With r²SCAN, we obtain for Ta2Co [I4/mcm] (-1% equibiaxial strain in (110)) (remark: without LO-TO splitting) an ω_max(Γ) of 339 1/cm. Calculations on Sb3AlPAs3 [R3m] with GGA-PBEsol (remark: doubtful) yield a length of lattice vector c of 52.91 Å.